First-principles data

With r2SCAN, we obtain for a (110)-oriented tetragonal AgNbHf2 surface (space group P4/mmm) (thickness t = 4.8 Å) an E_vac − E_F of 4.1 eV.
With PBEsol, we obtain for a (10-10)-oriented ζ′-SnAu5 surface (thickness t = 5.9 Å) an E_vac − E_F of 4.9 eV.
Calculations on the (110) surface of HfZrBi (space group I4mm) (10.6 Å film) with HSE06 yield an E_vac − E_F of 3.8 eV.
With PBEsol, we obtain for a (001)-oriented cubic Ga12Mn surface (space group Im-3) (thickness t = 3.7 Å) an E_vac − E_F of 4.2 eV.
Calculations on a (100)-oriented orthorhombic ZnIrY surface (space group Cmcm) (thickness t = 4.1 Å) with PBEsol yield an E_vac − E_F of 3.4 eV.
Calculations on a (100)-oriented orthorhombic PdTa2 surface (space group Fmmm) (thickness t = 12.7 Å) with r2SCAN yield an E_vac − E_F of 3.9 eV.
Calculations on a (110)-oriented tetragonal Al3AuRu2 surface (space group P4/mmm) (thickness t = 8.7 Å) with PBEsol yield an E_vac − E_F of 4.9 eV.
Calculations on a (010)-oriented monoclinic Al6Cu2AgNi surface (space group Cm) (thickness t = 8.2 Å) with HSE06 yield an E_vac − E_F of 4.7 eV.